Calculated properties

Calculations on Ni3RuSi8 [Pm-3m] with r2SCAN (remark: doubtful: it includes the strain energy of another functional's geometry) yield an alloy formation enthalpy from the Fm$\bar{3}$m parent compounds NiSi$_2$ and RuSi$_2$ of -64.40 meV per atom.